Calculated properties

WMo₂Co₂ [I4mm, no. 107]; DFT (r2SCAN); net spin moment 0.4 μB/atom